Ba16Zr3Ti12WO48 [R3m] | DFT (r2SCAN) | volume per atom: 13.3 A^3/atom
CdGa2SiN4 [I-42m] | DFT (r2SCAN) | volume per atom: 11.6 A^3/atom
Lu7Y8InO16(O2)8 [Cm] | DFT (r2SCAN) | volume per atom: 12.5 A^3/atom
Sc7As3 [I4/mcm] | DFT (r2SCAN) | volume per atom: 20.9 A^3/atom